Computed values

At the SOGGA level, BiTeF (P63mc, No. 186) shows a mean clamped-ion dielectric constant of 9.367 and a static refractive index n(0) averaged over directions of 3.061. At the LDA level, ordered Cs0.5Rb0.5CaSb (P4mm, No. 99) shows a mean clamped-ion dielectric constant of 6.464, a static refractive index n(0) averaged over directions of 2.542 and a birefringence (n_e − n_o) of -0.101. At the r2SCAN+D3(BJ)-ATM level, Cs2GeF2Cl4 (I4/mmm, No. 139) ((001) biaxial strain, ε_∥ = +3%, ε_⊥ = 0) shows a mean clamped-ion dielectric constant of 2.349, a static refractive index n(0) averaged over directions of 1.533 and a birefringence (n_e − n_o) of -0.057. At the PBEsol level, Zn3Ca2BaO3S3 (R3, No. 146) shows a mean clamped-ion dielectric constant of 5.109, a static refractive index n(0) averaged over directions of 2.260 and a birefringence (n_e − n_o) of -0.216. At the r2SCAN+D3(BJ)-ATM level, HfZnO3 (R-3, No. 148) shows a mean clamped-ion dielectric constant of 4.330, a static refractive index n(0) averaged over directions of 2.081 and a birefringence (n_e − n_o) of -0.122. According to PBEsol, Cs4K3RbTe4 (P-43m) has a mean clamped-ion dielectric constant of 3.607, a static refractive index n(0) averaged over directions of 1.899 and a birefringence (n_e − n_o) of 0.000. According to BLYP, ordered Sc0.25Ga0.25Al0.5N (Pmm2, No. 25) has a mean clamped-ion dielectric constant of 5.400 and a static refractive index n(0) averaged over directions of 2.324. According to PBEsol, antiperovskite Mg3NBi (remark: doubtful) has a mean clamped-ion dielectric constant of 19.29, an isotropic average of the lattice thermal conductivity tensor at room temperature of 6.441 W/m-K, a directionally averaged lattice thermal conductivity at room temperature without isotope scattering of 6.569 W/m-K and a static refractive index n(0) averaged over directions of 4.392. At the r2SCAN+D3(BJ)-ATM level, Ba3MoO6 (C2/m) shows a mean clamped-ion dielectric constant of 4.468 and a static refractive index n(0) averaged over directions of 2.114. According to PBEsol, SnCdO3 (P21/m, No. 11) (-0.75% axial strain in the [010] direction) (remark: doubtful) has a mean clamped-ion dielectric constant of 4.608 and a static refractive index n(0) averaged over directions of 2.147. At the PBEsol level, Ta2SbAsO10 (P-4) shows a mean clamped-ion dielectric constant of 4.757 and a static refractive index n(0) averaged over directions of 2.181. At the PBEsol+D4 level, zinc-blende AlAs (F-43m) shows a mean clamped-ion dielectric constant of 9.417, a static refractive index n(0) averaged over directions of 3.069 and a birefringence (n_e − n_o) of 0.000. Measurements on it find an electronic permittivity of 8.16 (zincblende) and a refractive index of 2.97 (300 K). According to AK13, HfBa6O8 (Fm-3m, No. 225) (4 GPa) has a mean clamped-ion dielectric constant of 3.478, a static refractive index n(0) averaged over directions of 1.865 and a birefringence (n_e − n_o) of 0.000. At the r2SCAN level, SnThK2S4 (P2/m, No. 10) shows a mean clamped-ion dielectric constant of 5.450 and a static refractive index n(0) averaged over directions of 2.334. According to PBEsol, Cu2BaS2 (I41/amd, No. 141) (-3% isotropic strain within the (001) plane) (remark: doubtful) has a mean clamped-ion dielectric constant of 6.555 and a static refractive index n(0) averaged over directions of 2.560. At the PBEsol level, AlInBeSe4 (I-4, No. 82) shows a mean clamped-ion dielectric constant of 7.129, a static refractive index n(0) averaged over directions of 2.670 and a birefringence (n_e − n_o) of -0.034. According to AM05, BiCdCsCl6 (P312, No. 149) has a mean clamped-ion dielectric constant of 2.936, a static refractive index n(0) averaged over directions of 1.713 and a birefringence (n_e − n_o) of -0.161. According to r2SCAN, GaBAl4N6 (Cm, No. 8) has a mean clamped-ion dielectric constant of 4.602 and a static refractive index n(0) averaged over directions of 2.145. According to r2SCAN+D3(BJ)-ATM, TaCsO3 (Pm-3m, No. 221) has a mean clamped-ion dielectric constant of 5.688, a static refractive index n(0) averaged over directions of 2.385 and a birefringence (n_e − n_o) of 0.000. According to EV93, ordered Mg0.25Hg0.25Zn0.5S (I-42m, No. 121) has a mean clamped-ion dielectric constant of 5.348, a static refractive index n(0) averaged over directions of 2.312 and a birefringence (n_e − n_o) of 0.021. According to PBEsol, Al2Sr2Si2P5N (P1, No. 1) (remark: doubtful) has a mean clamped-ion dielectric constant of 9.561 and a static refractive index n(0) averaged over directions of 3.092. At the LDA level, KLi2VO4 (I-42m) (at 2.5 GPa) shows a mean clamped-ion dielectric constant of 3.304, a static refractive index n(0) averaged over directions of 1.818 and a birefringence (n_e − n_o) of 0.046. At the PBEsol level, half-Heusler SnIrNb (remark: doubtful) shows a mean clamped-ion dielectric constant of 22.20 and a static refractive index n(0) averaged over directions of 4.712. According to r2SCAN, Sr5BaSe3Te3 (Cm, No. 8) has a mean clamped-ion dielectric constant of 5.073 and a static refractive index n(0) averaged over directions of 2.252.